crystal & symmetry & method & result \\
\hline
hexagonal Ga₃Ru₂Sr & P6/mmm & DFT (r2SCAN) & mass per unit volume 7.551 g/cm3; mean NN distance 2.674 angstrom; lattice parameter along the a axis 5.700 angstrom; c-axis lattice parameter 3.899 angstrom; average nearest-neighbor distance at the 18-coordinate Sr site 3.399 angstrom \\
monoclinic Ti₃TeS₅ & Cm & rVV10 & mass per unit volume 3.755 g/cm3; mean NN distance 2.478 angstrom; lattice parameter along the a axis 5.941 angstrom; length of lattice vector b 10.30 angstrom; c-axis lattice parameter 6.482 angstrom; lattice angle β of the conventional cell 105.9 deg \\